First-principles data

BaAg2Se2 (space group I4/mmm) by PET-OMat-S (machine-learned potential) => E_form -0.86 eV per atom
V7PbO12 (space group C2/m) by PBE+U => E_form -2.30 eV per atom
SnHfSe₂Te₂ (space group P3m1) by r2SCAN+rVV10 => E_form -0.75 eV per atom
Al₆TaNb (space group Cmmm) by PBEsol => E_form -0.38 eV per atom
NiTlPO₄ (space group C2/c) by PBE+U => E_form -2.02 eV per atom
Ga5Al3N8 (space group Cm), Cm order with 50% unlike pairs by LDA (remark: doubtful: it includes the strain energy of another functional's geometry) => E_form -1.07 eV per atom
GaInO₃ (space group R32) by PBE (remark: doubtful: it includes the strain energy of another functional's geometry) => E_form -1.62 eV per atom
CrMnV2O7 (space group C2) by PBEsol => E_form -2.15 eV per atom
AlFeBi₂O₆ (space group P4/mmm) by r2SCAN (remark: doubtful: it includes the strain energy of another functional's geometry) => E_form -1.73 eV per atom
Si₃C₂Ge (space group Pm) by PBE => E_form 0.20 eV per atom
MgSr₂BaSi₂O₈ (space group P3̄m1) by PBE => E_form -2.98 eV per atom
Ni₂Ir₄Fe₃Si₃ (space group P3̄m1) by LDA (remark: doubtful: it includes the strain energy of another functional's geometry) => E_form -0.29 eV per atom
SnGaLu (space group Imma) by PBE => E_form -0.31 eV per atom
B₆Sb (space group R3̄m) by PBE => E_form 0.03 eV per atom
TiZrHf₂O₈ (space group Amm2) by PBE (remark: doubtful: it includes the strain energy of another functional's geometry) => E_form -3.31 eV per atom
Sn₃GeSi (space group R3m) by PET-MAD-S 1.6 (machine-learned potential) => E_form 0.09 eV per atom